First-principles data

2H-gallium(III) phosphide, (11-20) facet, 3.9 Å film / MACE-MPA-0+D3(BJ) (machine-learned potential) / surface formation energy 0.89 J m-2 [measured: GaP (zinc-blende, F-43m): surface energy 1.9 J/m² ((110) face)]
In2CS (R3m), (11-20) surface, 7.7 Å film / PBEsol (remark: doubtful: it includes the strain energy of another functional's geometry) / surface formation energy 0.86 J m-2